Calculated properties

Task: estimate the DFT (r2SCAN) result for neutral As_Sb (site 2 of 5) in Al2As2Ga5Sb5 [P1] (calculated in a cell of 28 atoms).
Answer: theoretical largest E_g near the Fermi energy 0.420 eV and theoretical energy separation between the highest filled and lowest empty states 0.420 eV

Q: What does DD-PBE0 give for neutral Se_S (site 1 of 2) in Ge7S2Se2Te3 [Cm] (calculated in a cell of 56 atoms)?
A: The theoretical largest E_g near the Fermi energy is 0.473 eV and the theoretical energy separation between the highest filled and lowest empty states is 0.473 eV.